Computed values

## strontium titanium oxide (space group P4mm), at 6 gigapascals
GGA-PBEsol results
remark: doubtful
static dielectric constant: 302.5
experimental value: SrTiO3 (Pm-3m) at ambient pressure: static permittivity = 310 (300 K, at 10-1000 GHz)

## La$_2$ScFeO$_6$ (space group R-3), at 5 gigapascals
GGA-PBE results
net magnetic moment: 0.48 μB per atom

## TiSnS$_4$, 2D form
GGA-PBE results
mean distance to the nearest neighbour: 2.485 Å
height between the outermost atoms: 2.905 Å
lattice constant a: 3.549 Å
lattice constant b: 6.300 Å
mean distance from the Ti site to its 6 nearest neighbours: 2.469 Å

## CsLu2CAs (space group P4mm)
PET-OMat-S (machine-learned potential) results
elastic constant C44: 5.88 GPa
Poisson's ratio (Hill average): 0.286
longitudinal speed of sound in a polycrystal: 2.898 km/s
transverse speed of sound in a polycrystal: 1.585 km/s
elastic Debye temperature: 164.5 K